Calculated properties

Formula	Space group	Case	Method	Remark	Surface formation energy [J/m^2]
tetragonal Ca4Sn2N(0 0 1)	I41/amd	t_film = 21.5 Å	DFT (LDA)	doubtful: it includes the strain energy of another functional's geometry	0.71
monoclinic AuAsTe(0 0 1)	C2/m	t_film = 19.7 Å	r²SCAN+D3(BJ)	doubtful: it includes the strain energy of another functional's geometry	0.32
tetragonal AgBiOSe(1 0 1)	P4/nmm	t_film = 11.0 Å	r²SCAN+D3(BJ)-ATM	-	0.84
Ba2PtPdGa6	R-3m	(11-20) surface, 13.1 Å film	DFT-PBEsol	doubtful: the cells may differ in a second way, such as a distortion that only some of them made, so their differences needn't come from the stated change	0.85
tetragonal UCuSb2(1 0 0)	P4/nmm	t_film = 8.6 Å	CHGNet 0.3.0 (machine-learned potential)	-	0.45
tetragonal Sc2PdSi2(1 0 0)	P4/mbm	t_film = 12.6 Å	TM	doubtful: it includes the strain energy of another functional's geometry	1.95
orthorhombic CrCo5(0 1 0)	Amm2	t_film = 6.1 Å	DFT-r2SCAN	doubtful: it includes the strain energy of another functional's geometry	2.60
orthorhombic Mg4In3(1 1 0)	Immm	t_film = 7.8 Å	DFT-r2SCAN	-	0.49
MgScGa	P63/mmc	(10-10) surface, 16.4 Å film	SCAN+rVV10	doubtful: it includes the strain energy of another functional's geometry	1.81
fergusonite GdTaO4(1 1 0)	C2/c	t_film = 4.8 Å	PBEsol+SOC	-	1.06
orthorhombic Ca3VN3(0 0 1)	Cmcm	t_film = 12.5 Å	DFT-HSE06	-	0.93
cubic Pd3In(3 1 1)	Pm-3m	t_film = 6.0 Å	DFT-HSE06	doubtful: it includes the strain energy of another functional's geometry	1.35